Computed values

RPBE + transition-state theory with r²SCAN vibrations predicts that Hf2Si [I4/mcm] (stoichiometric composition) (remark: the same calculation in r2SCAN missed its lab check on diffusion in compounds; a lower path may exist) has an Ea of Hf net-transport diffusivity (not tracer) at 300 °C, ⊥ c of 5.35 eV, a log10 D of Hf (D in cm²/s, net transport, not tracer) at 100 °C, perpendicular to the c axis of -72.5, a log10 D of Hf (D in cm²/s, net transport, not tracer) at 300 °C, perpendicular to the c axis of -47.3 and a log10 D of Hf (D in cm²/s, net transport, not tracer) at 400 °C, perpendicular to the c axis of -40.3. PBEsol + transition-state theory with r²SCAN vibrations predicts that HfAl [Cmcm] (0.2 at.% Al-rich) (remark: the same calculation in r2SCAN missed its lab check on diffusion in compounds; a lower path may exist) has an Arrhenius activation energy of the b-axis net-transport diffusion coefficient (not the tracer one) of Hf at 300 °C of 4.12 eV, a base-10 logarithm of the net-transport diffusion coefficient of hafnium along [010], as distinct from its tracer value, in cm²/s at 100 °C of -57.7, a base-10 logarithm of the net-transport diffusion coefficient of hafnium along [010], as distinct from its tracer value, in cm²/s at 300 °C of -38.5 and a base-10 logarithm of the net-transport diffusion coefficient of hafnium along [010], as distinct from its tracer value, in cm²/s at 400 °C of -33.1.